First-principles data

α-Al$_2$O$_3$ (space group R$\bar{3}$c, No. 167), defect pair of a lanthanum-on-aluminum substitution and a zirconium-on-aluminum substitution, charge +2, spin 1/2, about C1 symmetry, nucleus: O with 3 Al at 1.87 to 1.94 Å, 1 O at 2.09 Å and 1 La at 2.21 Å, 2.09 Å from the atom with the most spin by hybrid DFT (HSE06) → smallest-magnitude principal value of the ¹⁷O hyperfine tensor -13.0 MHz, intermediate-magnitude principal value of the ¹⁷O hyperfine tensor -13.5 MHz, oxygen-17 hyperfine interaction tensor eigenvalue farthest from zero -202 MHz, core-polarisation term of the isotropic ¹⁷O HFCC 52.6 MHz
monoclinic ZrO2 (space group P21/c), Ga on Zr's site next to Ga on Zr's site, charge -1, spin 1/2, about C1 symmetry, nucleus: O with 2 Zr at 2.02 to 2.04 Å and 1 Ga at 2.07 Å, 2.56 Å from the atom with the most spin by hybrid DFT (HSE06) (remark: this charge is never the stable one) → smallest-magnitude principal value of the ¹⁷O hyperfine tensor -0.08 MHz, intermediate-magnitude principal value of the ¹⁷O hyperfine tensor -0.20 MHz, oxygen-17 hyperfine interaction tensor eigenvalue farthest from zero -23.9 MHz, core-polarisation term of the isotropic ¹⁷O HFCC 6.41 MHz
β-Ga2O3 (space group C2/m), Li on Ga's site next to Sn on Ga's site, charge 0, spin 1/2, on the Ga site with 6 O at a mean 2.00 Å and the Ga site with 6 O at a mean 2.00 Å, about C1 symmetry, nucleus: O with 3 Ga at 1.84 to 1.96 Å, 2.98 Å from the atom with the most spin by hybrid DFT (HSE06) → smallest-magnitude principal value of the ¹⁷O hyperfine tensor -1.07 MHz, intermediate-magnitude principal value of the ¹⁷O hyperfine tensor -1.21 MHz, oxygen-17 hyperfine interaction tensor eigenvalue farthest from zero -15.9 MHz, core-polarisation term of the isotropic ¹⁷O HFCC 3.90 MHz
HfO$_2$ (space group Pca2$_1$, No. 29), defect pair of an aluminum-on-hafnium substitution and an oxygen monovacancy, charge +2, spin 1/2, on the O site with 4 Hf at a mean 2.18 Å, about C1 symmetry, nucleus: O with 1 Al at 1.93 Å and 2 Hf at 2.32 to 2.50 Å, with the most spin by hybrid DFT (HSE06) (remark: the electron may be partly the host's own) → smallest-magnitude principal value of the ¹⁷O hyperfine tensor 67.0 MHz, intermediate-magnitude principal value of the ¹⁷O hyperfine tensor 67.9 MHz, oxygen-17 hyperfine interaction tensor eigenvalue farthest from zero -278 MHz, core-polarisation term of the isotropic ¹⁷O HFCC 99.1 MHz